- the gas-phase dissociation InMe(nBu) → InMe + nBu: ωB97M-V//ωB97X-D3(BJ) (remark: not checked against measurements) dissociation energy at 0 K 0.94 eV
- tetragonal (P4mm) BaTiO3(001) sandwiched between short-circuited Pt(001) electrodes, 17 cation planes thick, ending in BaO, fcc Pt strained to fit the film, abrupt single-domain model: RPBE on r2SCAN+rVV10 geometries (remark: the same calculation in r2SCAN+rVV10 missed its lab check; includes any change in the interface's bonding) ferroelectric modulation of the electron barrier height (polarisation away from minus towards the electrode) -0.40 eV
- bare tungsten(110), reaction [C2H3O2]* + Hf(OiPr)4 → OiPr* + [C2H3O2]Hf(OiPr)3* (Hf(OiPr)4 = tetraisopropoxohafnium) at a full inhibitor layer of acetic acid (bound by AcOH → C2H3O2* + ½ H2; 7.4 per nm²), less one molecule per cell,, surface cell area 1.48 nm², p = 10 Pa: transition-state theory on r2SCAN+rVV10 (remark: not checked against measurements; from a constrained structure, not a true saddle; with estimated vibrations) log10 of the pre-exponential factor for the reaction from the adsorbed state in s⁻¹ at 250 °C 10.3, log10 of the surface reaction rate constant relative to the adsorbed state, k in s⁻¹, T = 250 °C -29.9
- Ti substituting for Al at the Σ3 (111)[1-10] symmetric tilt grain boundary in CsCl-type NiAl, 1.76 solute atoms per nm²: PBEsol + Landauer transport (remark: the same calculation in r2SCAN missed its lab check on pure metals' clean boundaries; may not be converged) segregation-induced change in GB specific resistance 0.128 fΩ m², area-specific resistance 0.808 fΩ m², mean electron reflectivity 46.7 %, area-normalised Landauer conductance, G/A 0.5782 ×10¹⁵ S/m²